rock salt SnAs | DFT (PBEsol) | c11 166.6 GPa
TaVSi2 (P-6m2) | MACE-MPA-0 (machine-learned potential) (remark: doubtful: the cell is unstable against strain in DFT) | c11 152.2 GPa | c12 183.0 GPa | c13 1.66 GPa | c33 484.3 GPa | c44 15.65 GPa
Cu2Ga (I4/mmm), lattice fixed to that of ScCu2 | PET-MAD-S 1.6 (machine-learned potential) | c11 48.87 GPa | c12 48.97 GPa | c13 47.56 GPa | c33 87.62 GPa | c44 40.18 GPa
BaB2H2 (P-3m1) | DFT (PBEsol) (remark: doubtful: the cell is unstable against strain in DFT) | c11 1.52 GPa | c12 171.0 GPa | c13 70.84 GPa | c33 167.5 GPa | c44 91.29 GPa
ZrAgCuAl (P4mm) | SevenNet-0 (machine-learned potential) | c11 86.90 GPa | c12 89.20 GPa | c13 87.02 GPa | c33 129.5 GPa | c44 49.20 GPa
AlRuWTi (F-43m) | DFT (r2SCAN) (remark: doubtful: the cell is unstable against strain in DFT) | c11 184.1 GPa | c12 222.7 GPa | c44 30.07 GPa
Al2TaW (P4/mmm) | PET-OMAD-S (machine-learned potential) (remark: doubtful: the cell is unstable against strain in DFT) | c11 351.0 GPa | c12 63.67 GPa | c13 125.1 GPa | c33 283.0 GPa | c44 103.9 GPa
SnGaAg (R3m) | PET-MAD-S 1.6 (machine-learned potential) | c11 53.55 GPa | c12 52.75 GPa | c13 56.83 GPa | c33 85.94 GPa | c44 -5.88 GPa
Al5TaTi2 (P4/mmm) | EAM (force field) | c11 100.9 GPa | c12 110.5 GPa | c13 69.56 GPa | c33 74.41 GPa | c44 27.17 GPa
B2 IrLu (Pm-3m) | DFT (PBEsol) | c11 156.6 GPa | c12 166.8 GPa | c44 79.24 GPa
IrRuGeSi (P4mm) | MACE-MPA-0 (machine-learned potential) | c11 403.3 GPa | c12 173.4 GPa | c13 217.1 GPa | c33 233.1 GPa | c44 -87.32 GPa
NaNGeO (R3m) | vdW-DF2 (remark: doubtful: the cell is unstable against strain in DFT) | c11 36.47 GPa | c12 15.41 GPa | c13 19.18 GPa | c33 92.10 GPa | c44 -14.94 GPa
ZnSiN2 (R-3m) | SevenNet-l3i5 (machine-learned potential) | c11 533.1 GPa | c12 212.6 GPa | c13 122.2 GPa | c33 428.3 GPa | c44 -2.05 GPa
VNbB (P3m1) | DFT (PBEsol) (remark: doubtful: the cell is unstable against strain in DFT) | c11 343.4 GPa | c12 136.3 GPa | c13 108.9 GPa | c33 308.1 GPa | c44 7.33 GPa
LaSi2 (I4/mmm) | DFT (PBEsol) (remark: doubtful: the cell is unstable against strain in DFT) | c11 83.54 GPa | c12 49.56 GPa | c13 0.28 GPa | c33 241.9 GPa | c44 -30.08 GPa
cubic Ag2O, pressurized to 12 GPa | DFT (PBEsol) | c11 138.2 GPa | c12 150.2 GPa | c44 -16.20 GPa
In2CuRh (P4/mmm) | PET-OMat-S (machine-learned potential) | c11 103.3 GPa | c12 104.9 GPa | c13 102.0 GPa | c33 113.7 GPa | c44 45.93 GPa
VSi3 (I4/mmm) | DFT (PBEsol) (remark: doubtful: the cell is unstable against strain in DFT) | c11 70.57 GPa | c12 280.8 GPa | c13 88.22 GPa | c33 245.3 GPa | c44 -43.66 GPa
Na2HgS2 (I4/mmm) | DFT (PBEsol) (remark: doubtful: the cell is unstable against strain in DFT) | c11 43.51 GPa | c12 15.36 GPa | c13 7.36 GPa | c33 72.58 GPa | c44 -15.34 GPa
PbCdS2 (P-4m2) | DFT (PBEsol) (remark: doubtful: the cell is unstable against strain in DFT) | c11 60.15 GPa | c12 35.39 GPa | c13 46.01 GPa | c33 62.09 GPa | c44 -24.37 GPa
Mg3S2 (R32) | SevenNet-l3i5 (machine-learned potential) (remark: doubtful: the cell is unstable against strain in DFT) | c11 39.13 GPa | c12 26.75 GPa | c13 24.61 GPa | c33 72.32 GPa | c44 -29.78 GPa
Cs2GeH6 (Fm-3m) | PET-MAD-S 1.6+D3(BJ) (machine-learned potential) | c11 19.84 GPa | c12 14.50 GPa | c44 -0.27 GPa
VZrGe2 (P4/mmm) | SevenNet-l3i5 (machine-learned potential) | c11 148.8 GPa | c12 148.9 GPa | c13 39.73 GPa | c33 255.6 GPa | c44 -5.24 GPa
InCuSe2 (R-3m) | PET-OMAD-S (machine-learned potential) | c11 58.56 GPa | c12 29.48 GPa | c13 39.98 GPa | c33 182.7 GPa | c44 2.02 GPa
fluorite-type Al2Cu | EAM (force field) | c11 121.6 GPa | c12 83.70 GPa | c44 -6.82 GPa
AgCu2Ge (Fm-3m) | PET-OMat-S (machine-learned potential) | c11 104.1 GPa | c12 105.0 GPa | c44 24.08 GPa
YGaN2 (I-42d) | DFT (PBEsol) (remark: doubtful: the cell is unstable against strain in DFT) | c11 364.6 GPa | c12 114.1 GPa | c13 105.6 GPa | c33 105.0 GPa | c44 63.20 GPa
ZnCa2As2 (I4/mmm) | PBEsol+D3(BJ) (remark: doubtful: the cell is unstable against strain in DFT) | c11 83.33 GPa | c12 36.89 GPa | c13 2.10 GPa | c33 95.45 GPa | c44 -11.59 GPa
TiSiC (I-4m2) | PET-OMAD-S (machine-learned potential) | c11 253.2 GPa | c12 114.3 GPa | c13 75.88 GPa | c33 424.5 GPa | c44 -5886 GPa
MoNi (Pm-3m) | DFT (PBEsol) (remark: doubtful: the cell is unstable against strain in DFT) | c11 118.2 GPa | c12 326.2 GPa | c44 90.32 GPa
Al2NbTa (Fm-3m) | DFT (PBEsol) (remark: doubtful: the cell is unstable against strain in DFT) | c11 7.19 GPa | c12 231.3 GPa | c44 52.47 GPa
TaSiB2 (R-3m) | DFT (PBEsol) (remark: doubtful: the cell is unstable against strain in DFT) | c11 370.7 GPa | c12 119.2 GPa | c13 153.6 GPa | c33 240.9 GPa | c44 -101.1 GPa